DFT results

Q: What does hybrid DFT (HSE06) give for Hf2Co3Ge in P6_3/mmc, No. 194?
A: The electronic density of states near the Fermi level (within about 0.4 eV) is 0.494 states/eV per atom.

Task: estimate the DFT (r2SCAN) result for Cu4Sn2SeSTe4 in Cm, No. 8.
Answer: electronic density of states near the Fermi level (within about 0.4 eV) 0.227 states/eV per atom

Task: estimate the DFT (r2SCAN) result for Sr4Sc2C in I4_1/amd, No. 141 (4.5 GPa).
Answer: electronic density of states near the Fermi level (within about 0.4 eV) 1.710 states/eV per atom

Task: estimate the DFT (PBEsol) result for Au2Cu in Cmmm, No. 65.
Answer: electronic density of states near the Fermi level (within about 0.4 eV) 0.274 states/eV per atom and relative energy vs. I4/mmm ordering 17.62 meV atom⁻¹

Task: estimate the DFT (r2SCAN) result for SrCa2Pt9 in R-3m, No. 166.
Answer: electronic density of states near the Fermi level (within about 0.4 eV) 0.533 states/eV per atom

Task: estimate the TM result for CoPt7 in Fm-3m, No. 225 (spin polarisation off).
Answer: electronic density of states near the Fermi level (within about 0.4 eV) 1.722 states/eV per atom

Q: What does DFT (PBEsol) give for Ni12AlSi3 in P4/mmm, No. 123 (+4.5% uniaxial strain parallel to [001])?
A: The electronic density of states near the Fermi level (within about 0.4 eV) is 0.831 states/eV per atom, the strain energy E_s is 13.70 meV atom⁻¹ and the applied uniaxial stress (σ > 0 for tension) is 9.752 GPa.

Task: estimate the hybrid DFT (HSE06) result for NiGa3 in P4_2/mnm, No. 136.
Answer: electronic density of states near the Fermi level (within about 0.4 eV) 0.337 states/eV per atom

Task: estimate the MS0 result for As2WTe3 in P-3m1, No. 164.
Answer: electronic density of states near the Fermi level (within about 0.4 eV) 0.517 states/eV per atom

Q: What does DFT (PBEsol) give for V2Ti3Si4 in P2_1/c, No. 14?
A: The electronic density of states near the Fermi level (within about 0.4 eV) is 0.521 states/eV per atom.

Task: estimate the DFT (PBEsol) result for Pd6CoNi2Sn3 in C2/m, No. 12.
Answer: electronic density of states near the Fermi level (within about 0.4 eV) 0.696 states/eV per atom, spin polarization around the Fermi energy -40.34 % and largest on-site spin moment 1.284 Bohr magnetons

Task: estimate the DFT (LDA) result for Mo2Re2SSe7 in Cm, No. 8.
Answer: electronic density of states near the Fermi level (within about 0.4 eV) 0.200 states/eV per atom

Task: estimate the vdW-DF-cx result for NbVReMoB4 in Amm2.
Answer: electronic density of states near the Fermi level (within about 0.4 eV) 0.438 states/eV per atom

Task: estimate the DFT (LDA) result for In3NAsSb in Cm (Cm order with 33% unlike pairs).
Answer: electronic density of states near the Fermi level (within about 0.4 eV) 0.192 states/eV per atom

Task: estimate the TM result for PuRuB4 in Cmmm, No. 65 (remark: not the ground state).
Answer: electronic density of states near the Fermi level (within about 0.4 eV) 0.650 states/eV per atom, spin polarization around the Fermi energy 60.66 % and largest on-site spin moment 4.484 Bohr magnetons

Q: What does r2SCAN+rVV10 give for TiW in Cmmm, No. 65?
A: The electronic density of states near the Fermi level (within about 0.4 eV) is 1.211 states/eV per atom.